HfTiTaPd (P4mm); MACE-MPA-0 (machine-learned potential); formation enthalpy -0.34 eV per atom
Mo1 Nb1 S8 Sn2 (Pmm2, no. 25), Sb substitutional on Sn (Sb_Sn) (site 2 of 2), 1 of 4 replaced; optB88-vdW (remark: doubtful: it includes the strain energy of another functional's geometry); substitutional energy 0.28 eV
KLiRhF6 (P312), neutral H interstitial, 27-atom cell; r2SCAN meta-GGA; maximum host-atom displacement 0.718 angstrom
As4 Ca1 Pd6 (P6̄m2, no. 187), neutral As vacancy (V_As) (6-fold site), 33-atom supercell; HSE06 hybrid DFT; density of states within about 0.4 eV of the Fermi energy 0.418 states/eV per atom
C1 N2 Nb6 (P3̄1m, no. 162); GGA-PBEsol; bulk modulus B0 270 GPa
Au1 Pd4 Sc5 (110) surface (P4/mmm, no. 123), thickness t = 9.2 Å; HSE12 (remark: doubtful: it includes the strain energy of another functional's geometry); surface energy 1.22 J/m^2
PtTaNbS4Se2 (Cm); r²SCAN+D3(BJ); average bond length from Nb to its 7 closest atoms 2.543 angstrom; average bond length from Ta to its 7 closest atoms 2.535 angstrom
Pt3Ni3Ge2Si4 (Pmm2), As substituting for Si (site 3 of 4), 1 in 16; GGA-PBEsol; a 3.308 angstrom; lattice parameter b 3.335 angstrom; lattice parameter c 14.71 angstrom; avg. dopant–NN distance (6 neighbors) 2.476 angstrom; volumetric strain based on volume per atom 0.674 %